Simulation summary

Compound; Case; Functional; Remark; Result
gaseous YF2; name: yttrium difluoride; CCSD(T)//ωB97X-D3(BJ); not checked against measurements; "vertical ionization energy 6.58 eV; vertical electron affinity 1.31 eV; adiabatic electron affinity 1.35 eV; anion vertical detachment energy 1.40 eV"
gaseous Ge(OH)(dmamp); name: (1-dimethylamino-2-methyl-2-propoxo)(hydroxo)germanium; r²SCAN-D4//ωB97X-D3(BJ); not checked against measurements; "vertical ionization energy 7.93 eV; adiabatic ionization energy 7.34 eV"
gaseous AsClBr; name: bromochloroarsenic; ωB97M-V//ωB97X-D3(BJ); not checked against measurements; "vertical ionization energy 8.64 eV; adiabatic ionization energy 8.51 eV; vertical electron affinity 1.62 eV"
gaseous BHI; name: hydridoiodoboron; PBE0-D3(BJ)//ωB97X-D3(BJ); not checked against measurements; "vertical ionization energy 8.36 eV; vertical electron affinity 0.57 eV; adiabatic electron affinity 0.99 eV; anion vertical detachment energy 1.70 eV"